{"formula": "Sr2ZnPBi(1 0 0) surface", "sg": "Cmc2_1", "case": "8.8 Å thick layer", "xc": "LDA", "remark": "doubtful: it includes the strain energy of another functional's geometry", "γ_surf [J m⁻²]": 0.70}
{"formula": "Ag2CuIn4(1 1 0) surface", "sg": "C2/m", "case": "12.2 Å thick layer", "xc": "PET-MAD-S 1.6 (machine-learned potential)", "γ_surf [J m⁻²]": 0.82}
{"formula": "PbCdSnTe3(1 0 0) surface", "sg": "Imm2", "case": "8.8 Å thick layer", "xc": "r2SCAN", "γ_surf [J m⁻²]": 0.27}
{"formula": "Mg5Zn", "sg": "R32", "case": "(10-10) surface, 7.7 Å film", "xc": "r2SCAN", "γ_surf [J m⁻²]": 0.76}
{"formula": "Cs5HF4(1 1 0) surface", "sg": "I4/m", "case": "13.4 Å thick layer", "xc": "PBEsol+D3(BJ)", "remark": "doubtful: it includes the strain energy of another functional's geometry", "γ_surf [J m⁻²]": 0.40}
{"formula": "Au6Ag2Ge", "sg": "Cmmm", "case": "(110) surface, 13.8 Å film", "xc": "HSE06", "remark": "doubtful: it includes the strain energy of another functional's geometry", "γ_surf [J m⁻²]": 0.79}
{"formula": "ZrPd4Zn5", "sg": "P4/mmm", "case": "(110) surface, 6.5 Å film", "xc": "HSE12s", "remark": "doubtful: it includes the strain energy of another functional's geometry", "γ_surf [J m⁻²]": 1.28}
{"formula": "Ag2CuZn3(0 1 0) surface", "sg": "Cmmm", "case": "6.3 Å thick layer", "xc": "WC", "remark": "doubtful: it includes the strain energy of another functional's geometry", "γ_surf [J m⁻²]": 1.57}